Simulation summary

crystal & space group & theory & remark & E_form [eV per atom] \\
\hline
LiBiTi₂O₆ & P4/mmm & WC & doubtful: it includes the strain energy of another functional's geometry & -2.49 \\
Ag₃Zn₃Sn₂ & Pmm2 & PET-OMAD-S (machine-learned potential) & - & 0.01 \\
NiCu3Al3 & Cm & DFT (PBE) & - & -0.31 \\
SrCaZr₂O₆ & I-42m & DFT (PBEsol) & - & -3.38 \\
SnSi₃C₄ & P-43m & DFT (PBEsol) & - & 0.07 \\
Zr₂NO & R-3m & SevenNet-l3i5 (machine-learned potential) & - & -2.09 \\
CoIrNi₂Si₄ & Pm & MACE-MPA-0 (machine-learned potential) & - & -0.56 \\
Ge₆Si₅C & P3m1 & SevenNet-0 (machine-learned potential) & - & 0.21 \\
Ga₃PAsSb & Cm & DFT (PBE) & - & -0.28 \\
ZnGeO₂ & C2/m & DFT (LDA) & doubtful: it includes the strain energy of another functional's geometry & -1.30 \\
In₆AlP₄As₃ & R3m & WC & - & -0.23 \\
Mg4S2TeSe & P-4m2 & PET-OMat-S (machine-learned potential) & - & -1.21 \\